According to rVV10, the hafnium(III) nitride(10-10) surface (P63/mmc, No. 194) (10.9-Å-thick slab) (remark: doubtful: it includes the strain energy of another functional's geometry) has an E_surf of 2.30 J/m².